Computed values

With DFT-HSE06, we obtain for rhombohedral copper scandium telluride CuScTe₂ (R3m) a volume of 26.6 Å³/atom.

With DFT-r2SCAN, we obtain for Bi2Ti3As2O12 (R3) a volume of 12.8 Å³/atom.

With r²SCAN+rVV10, we obtain for cubic magnesium bismuth nitride Mg₃BiN (Pm-3m) a formation energy of -0.67 eV/atom.

Calculations on cubic NaHg intermetallic (Fd-3m) with r²SCAN, from the optical spectrum yield a plasma energy of the free electrons of 5.45 eV.